Calculated properties

initially clean Ag(111) after adsorption of 10.4 I atoms per nm², 0.86 nm² cell; r2SCAN+rVV10 (remark: a rebuilt layer, which a real surface needn't reach; from a provisional projection); mean ICOHP per I-Ag bond, added I with 4 Ag neighbors: -0.67 eV; average I–Ag ICOBI of added I atoms coordinated to 4 Ag: 0.12
rhombohedral YOF (R-3m), W on Y's site; DFT-r2SCAN; Bader charge of the W atom in charge state +3: 3.14 e; Bader charge of the W atom in charge state +2: 2.78 e; Bader charge of the W atom in charge state +1: 2.39 e; Bader charge of the W atom in charge state -1: 1.39 e; Bader charge of the W atom in charge state -2: 0.96 e; Bader charge of the W atom in charge state -3: 0.58 e